Task: estimate the B2GP-PLYP-D3(BJ)//ωB97X-D3(BJ) result for the gas-phase ion-pair formation e⁻ + Co(C2Me2)(CO)2(NO) → Co(C2Me2)(CO)(NO)⁻ + CO⁺ + e⁻ (C2Me2: 2-butyne) (remark: not checked against measurements; the double hybrid and the other functionals disagree).
Answer: E_th (thermochemical, 0 K) 15.04 eV

Q: What does r²SCAN+rVV10 give for one Ti adatom on the Al(111) surface biaxially compressed by 3% (remark: functionals disagree on its spin)?
A: The d_min(adatom–Al) at the saddle point of the lowest-energy hopping path is 2.43 angstrom, the transition-state height above the clean surface's topmost atom, for the lowest-barrier hop is 1.86 angstrom and the adatom spin moment magnitude (Hirshfeld) at the lowest-barrier hopping saddle point is 1.82 μ_B.

Q: What does HSE06-D3//r²SCAN+rVV10 give for MoCl5 on hydroxylated β-Ga2O3(010) with 5.8 nm⁻² terminal and 5.8 nm⁻² bridging OH (coverage 0.73 per nm², reacted: MoOCl5 (with O from the surface, on Ga)) (remark: not checked against measurements; other products may be lower)?
A: The energy of reactive adsorption from the gas phase, negative for exothermic adsorption is -2.86 eV.

Q: What does RPBE//rev-vdW-DF2 give for the reaction AlF* + H* → Al* + HF* on Rh(100) (remark: no saddle was found on the path; the top lies below the separated reactants or products)?
A: The maximum energy along the proposed reaction path, relative to the separately adsorbed reactants is 1.99 eV.